r²SCAN predicts that the (010) face of HfNb2MoC4 (C2/m) (7.9 Å thick film) has a DOS within ~0.2 eV of E_F of 0.485 states/eV per atom.

HSE gives the (100) face of ScCoBN (P4/nmm) (9.9 Å thick film) (remark: doubtful: it includes the strain energy of another functional's geometry) a surface energy γ of 2.51 J/m².

PET-MAD-S 1.6 (machine-learned potential) gives IrGe4 (Ccce) (remark: doubtful: it relaxed to a cell whose proportions differ from the given one's by over 8%) a V/N of 17.3 A^3/atom.

r²SCAN gives the (11-20) surface of Ag2PbMnCl6 (R-3) (13.3 Å film) an ionization energy of 6.45 eV.